Calculated properties

Lu6Ga2N (space group Fm-3m); GGA-PBEsol; average volume per atom: 21.0 Å3/atom
YRu (space group R-3m); PET-OMAD-S (machine-learned potential); elastic-constant Debye temperature T_D: 230.1 K
Co4Ga (space group I4/m); PBEsol+DMFT; theoretical bandgap: 0.00 eV
VWSi2C4 (space group P3m1), lattice parameters set to NbWSi2C4 values; r2SCAN meta-GGA; average DOS within approximately ±0.2 eV of the Fermi level: 0.315 states/eV per atom